Simulation summary

GeS (space group P4/nmm); r²SCAN+rVV10; mean Bader basin volume (Ge): 17.5 Å³; mean Bader basin volume (S): 23.8 Å³
V4Mn5Ga (space group P4/mmm); DFT (r2SCAN); mean Bader basin volume (V): 12.0 Å³; mean Bader basin volume (Mn): 14.7 Å³; mean Bader basin volume (Ga): 15.6 Å³
C12H9F6N4P (space group P2_1); r²SCAN+rVV10; mean Bader basin volume (C): 10.1 Å³; mean Bader basin volume (H): 5.5 Å³; mean Bader basin volume (P): 2.1 Å³; mean Bader basin volume (N): 17.1 Å³; mean Bader basin volume (F): 14.2 Å³
SmCH (space group C2/m); DFT (r2SCAN); mean Bader basin volume (Sm): 18.2 Å³; mean Bader basin volume (C): 14.1 Å³; mean Bader basin volume (H): 10.0 Å³